According to HISS, interstitial H near the interface of orthorhombic Hf0.5Zr0.5O2(100) on amorphous SiO2 (4.1 Å into the orthorhombic Hf0.5Zr0.5O2 from interface 2, bonded to 1 O at charge +1, bonded to 1 Hf + 2 Zr at charge -1) (remark: one site in one model; its depth differs with its charge; the same calculation in HSE06 missed its lab check) has a position of the +1/-1 level above the valence-band top of orthorhombic Hf0.5Zr0.5O2 of 4.88 eV.